GGA-PBEsol predicts that monoclinic In₃Al₃P₅Bi in Cm has an E_form of -0.24 eV per atom. r²SCAN gives LaScCu2 in P4/mmm an E_form of -0.19 eV per atom. BLYP gives tetragonal BaNa₂SiTe₄ in I4̄2m (remark: doubtful: it includes the strain energy of another functional's geometry) an E_form of -0.92 eV per atom. MACE-MPA-0 (machine-learned potential) gives tetragonal Al₂PtRh in P4/mmm an E_form of -1.03 eV per atom. BEEF-vdW gives TiNiZnIn in F-43m an E_form of -0.17 eV per atom. RPA@r2SCAN predicts that rhombohedral AlAgS₂ in R3̄m has an E_form of -0.98 eV per atom. HSE gives rhombohedral Ga₇P₅As₂ in R3m an E_form of -0.50 eV per atom. RPA@r2SCAN predicts that Hf2RhPt3 in P4mm has an E_form of -0.93 eV per atom. LDA gives tetragonal GaIn₂NSb₂ in P4̄m2 (remark: doubtful: it includes the strain energy of another functional's geometry) an E_form of 0.05 eV per atom. r2SCAN-L predicts that tetragonal VLuSe₄ in I4₁/a has an E_form of -0.99 eV per atom. MACE-MPA-0 (machine-learned potential) predicts that tetragonal Ru₃Si in P4/mmm has an E_form of -0.24 eV per atom. r2SCAN+D3(BJ)-ATM gives tetragonal V₂ScYO₈ in I4̄ an E_form of -3.21 eV per atom.